Simulation summary

We ran r2SCAN+rVV10 on TiCoZnSb2 in R3m and found that its ρ is 6.51 g/cm^3, its energy above the convex hull of competing phases is 118 meV per atom, its cohesive energy is 3.74 eV per atom and its DOS at EF is 0.18 per eV per atom.